Computed values

gaseous SnCl2(NH2), name: amidodichlorotin by ωB97M-V//ωB97X-D3(BJ) -> Sn 5s contribution to the hole orbital after ionisation without geometry relaxation 27 %, Cl 3p contribution to the hole orbital after ionisation without geometry relaxation 25 %, Sn 5p contribution to the hole orbital after ionisation without geometry relaxation 23 %, N 2p contribution to the hole orbital after ionisation without geometry relaxation 20 %, portion of the vertically ionised orbital falling outside the shells occupied in the free atoms 4 %, r_rms of the orbital vacated on vertical ionisation 2.0 angstrom